WC predicts that VZn3Ga3 (space group R-3m) has a near-Fermi-level density of states (DOS, window half-width ≈ 0.2 eV) of 0.269 states/eV per atom.
HSE06 gives Y2CuSn (space group P4/mmm) an elastic stiffness coefficient c13 of 53.70 GPa, an elastic stiffness coefficient c33 of 95.86 GPa, an elastic stiffness coefficient c44 of 45.08 GPa, a Poisson's ratio (Voigt–Reuss–Hill average) of 0.279, a longitudinal acoustic velocity (polycrystalline average) of 4.261 km/s and a S-wave velocity of the polycrystalline material of 2.358 km/s.
r2SCAN gives SrCa3Pb6Ga2 (space group R3m) (on the lattice of SrCa3Mg6Ga2) a softest optical mode frequency at q = 0 (negative if unstable) of -40.03 cm-1.
LAK predicts that La3YNi4 (space group Cm) has a near-Fermi-level density of states (DOS, window half-width ≈ 0.4 eV) of 0.771 states/eV per atom.
r2SCAN gives Hg2Zn4S5Se (space group R3m) (-1% biaxial strain in the (0001) plane) a volume per atom of 22 Å3/atom.
PBEsol gives AgNaCdSiS4 (space group I-4) a softest optical mode frequency at q = 0 (negative if unstable) of 43.54 cm-1, a mean high-frequency relative permittivity of 5.518, a direction-averaged n(0) of 2.349 and an optical birefringence (extraordinary minus ordinary) of -0.017.
PBEsol gives Pb3SnS2Se2 (space group Cmmm) (at 6 GPa) (remark: without LO-TO splitting) a highest phonon wavenumber at q = 0 (without LO–TO splitting) of 242 cm-1.
PBEsol gives PtPd (space group I41/amd) an E_form of 0.0 eV atom⁻¹.
PET-OMat-S (machine-learned potential) gives Nb5In (space group P4/mmm) (+1.2% biaxial strain in the (001) plane) a volume per atom of 19 Å3/atom.
PBEsol predicts that TiRuPtAl (space group P4mm) has a near-Fermi-level density of states (DOS, window half-width ≈ 0.2 eV) of 0.500 states/eV per atom, a mean Fermi velocity ⟨v_F⟩ of 3.082 10⁵ m/s, a Voigt–Reuss–Hill shear modulus of 86.31 GPa, a Hill-averaged Young's modulus of 228.7 GPa, an elastic stiffness coefficient c11 of 287.8 GPa and an elastic stiffness coefficient c12 of 203.2 GPa.
rVV10 predicts that TiNbSe (space group P4/nmm) has a near-Fermi-level density of states (DOS, window half-width ≈ 0.4 eV) of 0.699 states/eV per atom.
r2SCAN+D3(BJ) predicts that InAl2B2As5 (space group R3m) (+2.25% shear strain between [11-20] and [0001]) has an energy difference ΔE with respect to the unstrained lattice of 1.314 meV atom⁻¹ and a shear component of the stress tensor of 0.938 GPa.
PBEsol gives NbV2 (space group Fd-3m) a softest optical mode frequency at q = 0 (negative if unstable) of 183.8 cm-1, an EPC constant λ of 1.323 and an electron MFP at room temperature of 1.774 nm.
PBEsol predicts that Hf2TiZr6Ag3 (space group Cmmm) (-1.5% biaxial strain in the (001) plane) has a softest optical mode frequency at q = 0 (negative if unstable) of 83.92 cm-1.
PBEsol gives MgAl2Se4 (space group I-4) a direction-averaged n(0) of 2.388 and an optical birefringence (extraordinary minus ordinary) of 0.037.
PET-OMAD-S (machine-learned potential) gives Cd2AgSn (space group F-43m) (remark: without LO-TO splitting) a highest phonon wavenumber at q = 0 (without LO–TO splitting) of 105 cm-1.